Computed values

[HSE06 hybrid DFT] rhombohedral ordered In₀.₄Al₀.₆P₀.₄As₀.₆ in R3m, at 2 GPa: theoretical VBM–CBM gap = 1.48 eV
[LDA (VWN)] bcc Co: theoretical VBM–CBM gap = 0.00 eV; vs experiment: Co (phase not stated): band gap = 0 eV (a metal, no gap)
[GW (G0W0 from PBE)] wurtzite MgTe in P6₃mc, biaxially strained by +2.4% in the (0001) plane: theoretical VBM–CBM gap = 3.39 eV; vs experiment: unstrained MgTe (β, wurtzite, P63mc): band gap = 3.49 eV (direct)
[PBE+D3] rhombohedral ordered Cd₀.₅Hg₀.₅S₀.₅Se₀.₅ in R3m, at 1 GPa: theoretical VBM–CBM gap = 0.00 eV
[DFT (PBEsol)] monoclinic WSi₃O₈ in C2, +2% uniaxial deformation along [001], cell otherwise fixed: theoretical VBM–CBM gap = 1.18 eV
[DFT-LDA] SnSb₂Se₂Te₂, ultrathin sheet, +0.8% uniaxial strain along the shortest lattice vector (remark: doubtful: the gap is so narrow that the bands may be crossed or inverted): theoretical VBM–CBM gap = 0.10 eV
[DFT (PBEsol)] Ce2BiO2 in I4/mmm, -3% biaxial strain in the (100) plane: theoretical VBM–CBM gap = 0.00 eV
[r2SCAN+D3(BJ)-ATM] monoclinic ordered Sn₀.₂₅Ge₀.₂₅Si₀.₅O₂ in Pm, biaxially strained by -0.75% in the (001) plane: theoretical VBM–CBM gap = 3.37 eV
[r2SCAN meta-GGA] rhombohedral Nb₅ZrN₆ in R32, at 1.5 GPa: theoretical VBM–CBM gap = 0.00 eV
[MS2] fcc Ir in Fm3̄m, at 10 GPa: theoretical VBM–CBM gap = 0.00 eV; vs experiment: Ir (fcc, Fm-3m) at ambient pressure: band gap = 0 eV (a metal, no gap)
[DFT-LDA] trigonal AlGa₂P₃ in P3m1, biaxially strained by -0.5% in the (112̄0) plane: theoretical VBM–CBM gap = 1.46 eV
[DFT (PBE)] tetragonal ordered Si₀.₅Ge₀.₂₅Sn₀.₂₅ in P4̄m2, biaxially strained by +1% in the (001) plane: theoretical VBM–CBM gap = 0.17 eV